{"compound": "low-cristobalite SiO2(101) (single-silanol coverage: 4.9 nm⁻²)", "system": "band of the bend of CH bonded to two C and Hf (mixed with the C-C stretch of CH bonded to two C and Hf; the 4th highest in wavenumber of 6 such; 4 modes per cell) at the reacting site after the step O-H* + HfCp2Me2 → O-Hf(C5H5)2Me* + CH4, in-plane cell area of 1.6 nm²", "method": "rev-vdW-DF2", "remark": "not checked against measurements; the product may have lower forms", "out-of-plane IR intensity per cell [km/mol]": 370}